Q: What does PET-OMat-S (machine-learned potential) give for Ge2SiSn3 in P3m1, #156?
A: The bulk modulus B0 is 45 GPa.

Task: estimate the PBEsol result for antifluorite dilithium selenide (remark: without LO-TO splitting).
Answer: highest-frequency Γ mode without LO–TO splitting 352 1/cm

Task: estimate the LDA result for CuRu in Pm-3m, #221 (in the RuAl lattice).
Answer: electronic density of states near the Fermi level (within about 0.2 eV) 1.285 states/eV per atom, avg. Fermi velocity vF 3.714 10⁵ m/s, modulus of rigidity (Hill average) 59.33 GPa, VRH Young's modulus 161.3 GPa, elastic constant C11 202.9 GPa and elastic constant C44 158.4 GPa

Q: What does PET-OMat-S (machine-learned potential) give for AgCoGe2La in I-4m2, #119?
A: The average volume per atom is 19.4 A^3/atom.

Task: estimate the PBEsol result for ordered Mg0.2Hg0.8Te in I-4m2, #119 (shear strain of +0.75% between the [110] and [001] directions).
Answer: strain energy per atom 0.110 meV atom⁻¹ and shearing stress 0.139 GPa

Task: estimate the PBE result for GaAl2As3 in Cmcm.
Answer: electronic density of states near the Fermi level (within about 0.4 eV) 0.369 states/eV per atom

Task: estimate the PBE result for CdSe2Sn in P-4m2, #115 (in the CdZnSe2 lattice).
Answer: calculated band gap 0.00 eV

Task: estimate the PBEsol result for AlCs3O3 in P21/c, #14 (shear strain of +3% between the [100] and [010] directions) (remark: doubtful).
Answer: directional harmonic mean hole mass ⟨1/mh*⟩⁻¹ 5.657 m_0